Simulation summary

compound; symmetry; method; formation energy [eV/atom]
NbNiSi; F-43m, cubic; DFT (PBE); -0.39
ZrCoAs; P-42m, tetragonal; SevenNet-0 (machine-learned potential); -0.50